LaMnSiN (P4/nmm, #129) by BEEF-vdW → enthalpy of formation -0.94 eV per atom
Fr2SnH6 (P-3m1) by HSE06 → C33 14.58 GPa, C44 7.60 GPa, Poisson's ratio (Hill) 0.239, polycrystalline longitudinal sound velocity 2.101 km s⁻¹, polycrystalline shear wave velocity 1.230 km s⁻¹, Debye temperature from elastic constants 151.0 K
CoI3 (C2/m), +1.6% uniaxial strain along [010] by rev-vdW-DF2 (remark: doubtful) → hole effective mass (harmonic mean over directions) 1.501 m_0
TiWO5 (Pmc21) by r2SCAN → calculated band gap Eg 1.08 eV
Ba6ZrO8 (Fm-3m, #225), +4.5% shear strain between [110] and [001] by HSE06 → calculated band gap Eg 4.00 eV
W2VCr2N5 (R3m, #160) by MS1 (remark: doubtful: it includes the strain energy of another functional's geometry) → enthalpy of formation -0.35 eV per atom
Mn2C (P63/mmc) by r2SCAN → mean atomic volume 8.7 Å³/atom
Mn3Ir (P6_3/mmc, #194), at 2 GPa by r2SCAN → compression modulus 333 GPa
CsRbH2Cl4 (I422, #97), at 1.5 GPa by PBEsol → conduction-band effective mass 0.42 m_0
BaNiS2O8 (R-3, #148), on the lattice of BaNiSe2O8 by PBE0 → lowest photon energy hν with α ≥ 10 μm⁻¹ 7.457 eV, R(589 nm) 5.147 %, 589 nm refractive index 1.587, imaginary part of the refractive index at 589 nm 0.000, 193 nm refractive index 1.726, imaginary part of the refractive index at 193 nm 0.000
Ca2LaAgSe4 (Cmmm) by HSE06 → mean atomic volume 26.6 Å³/atom
Mg4AuCu2Ga (R-3m, #166) by MACE-MPA-0 (machine-learned potential) (remark: without LO-TO splitting) → highest optical phonon frequency at Γ 243 cm-1
Ag3SbO4 (C2/c), on the lattice of Ag3AsO4 by PBEsol → average DOS within approximately ±0.4 eV of the Fermi level 0.265 states/eV per atom
Sc4BiSe3 (Cmmm, #65) by HSEsol → calculated band gap Eg 0.00 eV
ZnPbP2 (Aem2, #39) by LMBJ (remark: doubtful: the gap is so narrow that the bands may be inverted) → conduction-band effective mass 0.04 m_0
C2H6N4Se2 (P21/c), +1.5% biaxial strain in the (001) plane by HSE06+D3(BJ) → mean atomic volume 11.3 Å³/atom